Simulation summary

compound & space group & method & real part of the dielectric function at 633 nm & dielectric loss factor ε″ at 633 nm wavelength \\
\hline
La2Ni12Si7 & P-6 & r2SCAN & -0.83 & 16 \\
Mg5PdIn6 & Immm & r2SCAN & -19 & 21 \\